First-principles data

Q: What does r²SCAN give for amorphous 32.8In<sub>2</sub>O<sub>3</sub>–54SnO<sub>2</sub>–13.1Ga<sub>2</sub>O<sub>3</sub> (mol%) (remark: a learned potential made the glass)?
A: The ε<sub>s</sub> is 14.456.

Q: What does r2SCAN with HSE06's shift give for amorphous As27In10Se63 (remark: a learned potential made the glass)?
A: The refractive index at 1550 nm is 2.880.